Calculated properties

rev-vdW-DF2 predicts that the band of the Hf-O stretch of OH bonded to Hf (mixed with the bend of OH bonded to Hf; the 3rd highest in wavenumber of 3 such; 2 modes per cell) at the reacting site before the step Hf-O-H* + SiH(NMe2)3 → Hf-O-SiH(NMe2)2* + HNMe2 (earlier: HfCl4 binds at O-H and loses Cl as HCl, then H2O replaces the grafted group's Cl with OH, releasing HCl (three times)) on α-cristobalite SiO₂(101) surface with 4.9 single silanol groups per nm² (1.6 nm² supercell) (remark: not checked against measurements) has a surface-normal component of the infrared intensity per cell of 6.2 km/mol.
r2SCAN molecular dynamics gives one impact of a neutral 25 eV Cl atom on rearranged amorphous Si₃N₄ with F and NH (impinging normally, impact parameters 1.77 Å (H, 0.7 Å above the top) and 1.30 Å (N, at the top), slab 0 K) (remark: one trajectory, not a mean; a learned potential made the glass) a total kinetic energy of the atoms remaining at the end of the 331 fs trajectory of 9.09 eV, a final potential energy gain after 331 fs of 6.30 eV and an E_diss (damping into the surrounding solid, end of the 331 fs run) of 9.95 eV.
r2SCAN+rVV10 predicts that a freestanding Hf₀.₅Zr₀.₅O₂ membrane with (111) faces and 6 cation layers, derived from the polar oIII polymorph (Pca2_1) (polar axis c, Hf and Zr in alternate planes, with 1 × (OH⁻ added on the positive face and H⁺ added on the negative face), doped with 2 Gd for Hf and 1 O vacancy per 45 Å² cell, dopants in the outermost cation layer at the polarization's negative face) (remark: not checked against measurements; includes a lasting rearrangement of the host) has a solution energy E_sol referenced to C-type Gd₂O₃ and monoclinic HfO₂ of -0.557 eV per Gd.
ωB97M-V//ωB97X-D3(BJ) predicts that gaseous SbH2(NHtBu) (name: (tert-butylamido)dihydridoantimony) (remark: not checked against measurements) has a vertical IP of 8.51 eV.
HISS predicts that the Mo_Si defect near the amorphous SiO₂/1L MoS₂ interface (3.1 Å into the amorphous SiO2 from interface 2, at a site bonded to 4 O, Fermi level at the VBM of monolayer MoS2, against bcc Mo and Si) (remark: one site in one model; includes a wider rearrangement of the stack; the defect moves or rebonds away from this site; not converged with the cell's size; a hybrid's energy for a metal is a doubtful reference; not checked against measurements) has a defect formation energy in charge state -1 of 7.09 eV.
rev-vdW-DF2 gives the elementary step MoBr₄* → MoBr₃* + Br* on the Br-precovered (7.4 per nm²) Si-terminated Mo₃Si(110) surface (1.35 nm² surface supercell) (remark: this method missed its lab check on clean surfaces' barriers; it binds differently on the clean surface) a ΔEa,app (covered − clean), with gas-phase reference states of 4.92 eV.
rev-vdW-DF2//r2SCAN+rVV10 gives the reaction Hf* + 4 Cl* + 2 CNCH3(g) → Hf vacancy + HfCl4(CNCH3)2(g) at a top Hf atom (originally bonded to 4 O and 3 Cl) on Cl-covered monoclinic HfO₂(1̄11), 9.2 Cl atoms/nm² (surface unit cell of 1.31 nm²) (remark: not checked against measurements; includes the strain of a crowded layer; may include a rearrangement of the surface) an energy change of the overall reaction per etched atom of -0.70 eV.
r2SCAN + Landauer transport gives Cl at the Σ3 (112)[11̄0] symmetric tilt grain boundary (coherent twin) in bcc W (substitutional (W replaced), solute loading 8.13 atoms per nm²) (remark: this method missed its lab check on pure metals' clean boundaries; the solute changed the boundary's structure; may not be converged) an added area-specific resistance vs. the undoped boundary of 1.15 fΩ m², a resistance-area product of 2.14 fΩ m², a mean reflection coefficient for electrons of 64.2 % and a G/A (Landauer) of 0.2999 ×10¹⁵ S/m².